Calculated properties

| Compound | Case | Functional | Remark | 0 K thermochemical threshold energy [eV] |
|---|---|---|---|---|
| gas-phase dissociative electron attachment e⁻ + LaEtCl2 → LaCl2 + C2H5⁻ | - | ωB97M-V//ωB97X-D3(BJ) | not checked against measurements | 3.05 |
| reaction Si(SiH3)F2(g) + e⁻ → Si(SiH3)F⁺(g) + F⁻(g) + e⁻ | - | CCSD(T)//ωB97X-D3(BJ) | not checked against measurements | 10.31 |
| dissociative electron attachment to gas-phase CH3CHF yielding H⁻ and CH3CF | parent molecule: 1-fluoroethyl radical | CCSD(T)//ωB97X-D3(BJ) | not checked against measurements | 2.99 |
| gas-phase dissociative electron attachment e⁻ + Ru(EtCp)Et → RuEt + EtCp⁻ | - | B2GP-PLYP-D3(BJ)//ωB97X-D3(BJ) | not checked against measurements; a species has a lower, rearranged form | 2.87 |